Computed values

crystal	symmetry	system	theory	E(ε) − E(0) [meV per atom]	average in-plane stress (σxx + σyy)/2 (tensile > 0) [GPa]
CdZn5O6	Cm	+2.4% biaxial strain in the (100) plane, other dimensions held	PET-OMAD-S (machine-learned potential)	12.66	6.498